DFT results

| formula | symmetry | system | experiment | functional | remark | net spin moment [μ_B/atom] |
|---|---|---|---|---|---|---|
| (010)-oriented Mn6Ga5Al surface | No. 65 | 5.7 Å thin film | - | PBEsol | - | 1.42 |
| Co2Ni3 | No. 139 | - | - | HSEsol | doubtful: the cells may be in different spin or electronic states, so their differences needn't come from the stated change | 1.21 |
| (0001)-oriented La3Co3Bi surface | No. 176 | 6.3 Å thin film | - | HSE06 | - | 0.05 |
| (110)-oriented Sc2FePt surface | No. 123 | 6.7 Å thin film | - | PBEsol | - | 0.29 |
| (100)-oriented H2V2O5 surface | No. 12 | 6.0 Å thin film | - | PBEsol | - | 0.22 |
| Ti4MnSe8 | No. 216 | - | - | PBEsol | - | 0.47 |
| Na3CrO4 | I-42m | (100) surface, 12.5 Å film | - | PBEsol | - | 0.12 |
| zircon-type gadolinium chromate(V) | - | (110) slab, 5.1 Å thin film | - | PBEsol | - | 1.33 |
| (10-10)-oriented AgMnSe2 surface | No. 164 | 13.0 Å thin film | - | optB88-vdW | - | 1.00 |
| RhCo4Ga5 | P4/mmm | - | - | PBEsol+SOC | - | 0.05 |
| hcp cobalt metal | No. 194 | - | saturation moment per atom = 1.72 μB (bulk) | LDA | - | 1.52 |
| CoNi2 | - | (001) film, about 12 Å thick ({111} on the underlying cubic axes), with Cu for the outermost Ni | - | PBEsol | - | 0.84 |